First-principles data

Task: estimate the HSE result for a Cu-for-Mo substitution in 3R-MoS2 (remark: less sure for a partly filled d or f shell; this method missed its lab check).
Answer: transition level above valence band (0/-1) 0.28 eV, transition level below conduction band (0/-1) 1.06 eV, transition level above valence band (-1/-2) 0.91 eV and transition level below conduction band (-1/-2) 0.43 eV

Task: estimate the transition-state theory on RPBE//r²SCAN+rVV10 result for the etch step (*O)3Hf(OH) + HF(g) + H2O(g) → (*O)3HfF + H2O(g) + H2O(g) (HF replacing OH, with H2O as the proton's relay; Hf in place of the reacting Si atom) on hydroxylated α-cristobalite SiO2(101) (4.9 OH/nm², single silanols) (1.63 nm² cell) (remark: r2SCAN+rVV10 missed its lab check on barriers; a barrierless path may exist; the products lie above the transition state; the saddle may be that of another motion).
Answer: log10 of the rate constant of crossing the barrier in s⁻¹ (from an intermediate, 25 °C) 6.3, log10 of the rate constant of crossing the barrier in s⁻¹ (from an intermediate, 250 °C) 9.5 and log10 of the rate constant of crossing the barrier in s⁻¹ (from an intermediate, 600 °C) 11.2

Q: What does scalar-relativistic r²SCAN give for the isolated neutral I–W diatomic system (lowest electronic state found, relative to the separate atoms) (remark: not checked against measurements; lacks spin-orbit coupling, which matters here)?
A: The interaction energy (2 Å apart) is 1.959 eV, the interaction energy (2.2 Å apart) is -1.464 eV and the interaction energy (2.4 Å apart) is -2.795 eV.

Task: estimate the HSE result for vacant O site near the boundary between non-crystalline HfO2 and non-crystalline In3GaZn2O8 (1.2 Å into the amorphous In3GaZn2O8 from interface 1, total charge +1, reaction: H in the O vacancy → the vacancy + H on a nearby anion) (remark: one path at one site in one model; the products have a lower arrangement; not checked against measurements).
Answer: reverse barrier 0.76 eV and reaction energy (final less initial state) 0.13 eV

Task: estimate the harmonic transition-state theory on rev-vdW-DF2 result for the surface reaction Al(CH3)2Cl2(ads) + RuCl(CO)3(ads) → Ru(CH3)Cl(CO)3(ads) + Al(CH3)Cl2(ads) on Al-terminated RuAl(100) (remark: this method missed its lab check on barriers).
Answer: log10 of the forward rate constant in s⁻¹ (200 °C, per site at unit coverages) -7.5, log10 of the forward rate constant in s⁻¹ (300 °C, per site at unit coverages) -3.8, log10 of the forward rate constant in s⁻¹ (400 °C, per site at unit coverages) -1.1 and log10 of the backward rate constant in s⁻¹ (300 °C, per site at unit coverages) 1.7

Q: What does r²SCAN-D4//ωB97X-D3(BJ) give for the gas-phase dissociative electron attachment e⁻ + CH2F → CHF + H⁻ (remark: not checked against measurements)?
A: The thermochemical threshold energy at 0 K is 3.57 eV.

Q: What does r²SCAN+rVV10 give for a shorted capacitor of tetragonal (P42/nmc) HfO2 (100) between Si-ended CoSi2(001) electrodes (8 cation planes thick, clamped to the polar phase's lattice, pseudocubic indices, fourfold axis in the plane along the polar phase's long axis, fluorite-type CoSi2 strained to fit the film, abrupt single-domain model, planes counted from an interface, mean of both sides) (remark: not checked against measurements; the electrode is strained by up to 5.6%; the film's middle turned polar)?
A: The density of states at the Fermi level in cation plane 1 is 0.11 per eV per cation, the density of states at the Fermi level in cation plane 2 is 0.0086 per eV per cation, the density of states at the Fermi level in cation plane 3 is 0.00024 per eV per cation and the density of states at the Fermi level in cation plane 4 is 2.8e-05 per eV per cation.

Task: estimate the rev-vdW-DF2//r²SCAN+rVV10 result for the reaction O(surface) + 2 HF(g) → 2 F(surface) + H2O(g) on rearranged fluorinated m-ZrO2(-111) with surface F, after 1.5 O/nm² are each replaced by 2 F (1.33 nm² cell) (remark: not checked against measurements; a rebuilt layer, which a real surface needn't reach).
Answer: mean reaction energy (from zero up to this coverage) -1.17 eV and mean reaction energy (from 0.8 per nm² up to this coverage) -1.39 eV